DFT results

Within PET-OMAD-S (machine-learned potential), Au1 Cu1 Ti1 in P6/mmm is found to have a volume of 14.9 Å3/atom.
B1 Bi2 Ni6 in Fm3̄m was studied in r2SCAN, where its volume equals 13.0 Å3/atom.
Within PBEsol, Cs2TlAlCl6 in Fm-3m (+1.5% biaxial strain in the (111) plane) (remark: doubtful) is found to have a me* of 0.43 m_e.
Within PBEsol, ordered Hg₀.₂Mg₀.₈S in I4̄ is found to have a calculated minimum direct band gap of 2.328 eV.
Within r2SCAN, Ta2NbMo3 in I4/mmm (I4/mmm order with 56% unlike pairs) is found to have a formation energy from the elements of -0.18 eV/atom.
Within HSE06, Nb2 Se6 Zn1 in C2/m is found to have a calculated VBM–CBM gap of 0.00 eV.
Within r2SCAN, Ca1 O4 Y2 in Fd3̄m is found to have a volume of 15.8 Å3/atom.
Within MACE-MPA-0 (machine-learned potential), Cu3 O12 Sn4 Sr1 in Im3̄ is found to have a formation energy from the elements of -1.58 eV/atom.